Simulation summary

r²SCAN+rVV10 predicts that C4H6ClLiO6 (space group P-1) has an average vibrational frequency of the lithium atoms of 417 cm-1, an average vibrational frequency of the hydrogen atoms of 1692 cm-1, an average vibrational frequency of the carbon atoms of 855 cm-1, an average vibrational frequency of the oxygen atoms of 500 cm-1 and an average vibrational frequency of the chlorine atoms of 648 cm-1.